Computed values

| formula | symmetry | system | method | result |
|---|---|---|---|---|
| SrRhBi(010) | P2_1/m, monoclinic | thickness t = 4.5 Å | HSE | density of states within about 0.2 eV of the Fermi energy 0.738 states/eV per atom |
| VHf2TaC4 | R-3m | (11-20) surface, 6.3 Å film | GGA-PBEsol | density of states within about 0.2 eV of the Fermi energy 0.377 states/eV per atom |
| Ni2Al5(001) | C2/c, monoclinic | thickness t = 9.9 Å | HSE | density of states within about 0.2 eV of the Fermi energy 0.289 states/eV per atom |
| CoAgCu4 | P4mm | (110) surface, 5.5 Å film | HSE | density of states within about 0.2 eV of the Fermi energy 0.258 states/eV per atom; largest single-site spin moment (m_max) 2.074 Bohr magnetons |
| Ba2As | - | (100) film, about 10 Å thick | optB88-vdW | density of states within about 0.2 eV of the Fermi energy 0.667 states/eV per atom |
| Ca5Au4In | P4/mmm | (110) surface, 10.1 Å film | HSE | density of states within about 0.2 eV of the Fermi energy 0.497 states/eV per atom |
| Zn2Ga2Al3(100) | C2/m, monoclinic | thickness t = 22.8 Å | HSE | density of states within about 0.2 eV of the Fermi energy 0.317 states/eV per atom |
| Rh5Al | - | film with its surfaces parallel to the (101) planes, approx. thickness: 11 Å, orientation: {331} (parent cubic basis), substitution: Co for outermost Rh | GGA-PBEsol | density of states within about 0.2 eV of the Fermi energy 1.346 states/eV per atom; DOS spin polarization near EF -13.01 %; largest single-site spin moment (m_max) 2.001 Bohr magnetons |
| Ni3Au2In2(0001) | R-3m, rhombohedral | thickness t = 13.3 Å | HSEsol | density of states within about 0.2 eV of the Fermi energy 0.370 states/eV per atom |
| Ba2Ag3Se2S2(100) | I4/mmm, tetragonal | thickness t = 4.8 Å | BEEF-vdW | density of states within about 0.2 eV of the Fermi energy 0.495 states/eV per atom |
| Mg2Y3Au3Zn | Amm2 | - | r2SCAN+SOC | density of states within about 0.2 eV of the Fermi energy 0.650 states/eV per atom |
| Sc2TiRh3 | P4/mmm | - | r²SCAN | density of states within about 0.2 eV of the Fermi energy 0.673 states/eV per atom |
| Li2CaAg2As2 | R-3m | - | DFT-LDA | density of states within about 0.2 eV of the Fermi energy 0.120 states/eV per atom |
| NbW5Mo4(110) | P4/mmm, tetragonal | thickness t = 6.7 Å | HISS | density of states within about 0.2 eV of the Fermi energy 0.699 states/eV per atom |
| Rh3Pt | P4/mmm, tetragonal | - | r2SCAN+rVV10 | density of states within about 0.2 eV of the Fermi energy 1.299 states/eV per atom; ⟨vF⟩ 4.207 10⁵ m/s |
| LaNiGeN(100) | P4/nmm, tetragonal | thickness t = 5.7 Å | r2SCAN+rVV10 | density of states within about 0.2 eV of the Fermi energy 0.473 states/eV per atom |
| ScRhPtIn | - | (100) film, about 11 Å thick | GGA-PBEsol | density of states within about 0.2 eV of the Fermi energy 0.434 states/eV per atom |
| Mg2La3Pt2AuIn | Amm2, orthorhombic | - | GGA-PBEsol | density of states within about 0.2 eV of the Fermi energy 0.695 states/eV per atom |
| AlCu | P21/m | (010) surface, 10.0 Å film | MS-PBEl | density of states within about 0.2 eV of the Fermi energy 0.378 states/eV per atom |
| Cu3Sn(11-20) | P6_3/mmc, hexagonal | thickness t = 5.5 Å | r2SCAN+SOC | density of states within about 0.2 eV of the Fermi energy 0.339 states/eV per atom |
| Ta2Nb2CN3(11-20) | P-3m1, trigonal | thickness t = 7.7 Å | r2SCAN+SOC | density of states within about 0.2 eV of the Fermi energy 0.446 states/eV per atom |
| LaAg5Zn7(100) | C2, monoclinic | thickness t = 13.7 Å | r²SCAN | density of states within about 0.2 eV of the Fermi energy 0.452 states/eV per atom |
| MgZrPdCu(110) | F-43m, cubic | thickness t = 9.1 Å | r²SCAN | density of states within about 0.2 eV of the Fermi energy 0.737 states/eV per atom |
| Nb2Rh | I4/mcm | (101) surface, 4.0 Å film | HISS | density of states within about 0.2 eV of the Fermi energy 0.770 states/eV per atom |